Ba₃PtPd₈ (R-3m, no. 166) by HSE06 -> energy of formation -0.63 eV/atom
Ag5Pd5Sn2 (Pmmm), 1 + 1 superlattice by PBEsol -> energy of formation -0.23 eV/atom
TiIrRh (P2/c, no. 13), m/n superlattice, m = 2, n = 2 by r2SCAN -> energy of formation -0.77 eV/atom
orthorhombic ruthenium diboride by HSE06 (remark: doubtful: it includes the strain energy of another functional's geometry) -> energy of formation -0.39 eV/atom
tantalum diselenide (R-3m, no. 166) by r2SCAN-L (remark: doubtful: it includes the strain energy of another functional's geometry) -> energy of formation -0.85 eV/atom
Zr₂PdPtCu₂In₂ (P-4m2, no. 115), m/n superlattice, m = 1, n = 1 by MACE-MPA-0 (machine-learned potential) -> energy of formation -0.52 eV/atom
ZrV₂C (Cmcm, no. 63) by r2SCAN -> energy of formation -0.39 eV/atom
La₂Lu₂Ge₂O (I4/mmm, no. 139) by SevenNet-l3i5 (machine-learned potential) -> energy of formation -1.50 eV/atom
YLuNi₄Sb₂ (P-6m2, no. 187), m/n superlattice, m = 1, n = 1 by PBEsol -> energy of formation -0.62 eV/atom
Ni₃HgGa₂ (P4/mmm, no. 123) by r2SCAN -> energy of formation -0.20 eV/atom
OsCoSn₄ (I422, no. 97) by SevenNet-0 (machine-learned potential) -> energy of formation -0.04 eV/atom
BSi₂As (I-42d, no. 122) by PBEsol -> energy of formation -0.06 eV/atom